formula & symmetry & case & method & remark & density of states within about 0.2 eV of the Fermi energy [states/eV per atom] \\
\hline
Hf2RuNiSi2 & R-3m & - & PBE & doubtful & 0.270 \\
MnTe & P6$_{3}$/mmc & at a pressure of 4 GPa & revPBE & doubtful & 0.491 \\